When the Si2H6 adsorbate on the Si termination of TaSi2(10-12) with an existing CH3 adlayer (7.9 CH3 nm⁻²) (1.53 nm² cell) is calculated with rev-vdW-DF2 (remark: the surface itself rearranges; an adsorbed state may be short-lived; it may split as it lands; the layer has a lower arrangement that the search missed), the largest Si-H bond length inside the adsorbate is 1.50 Å and the Si-Si bond length of the adsorbed species is 2.35 Å.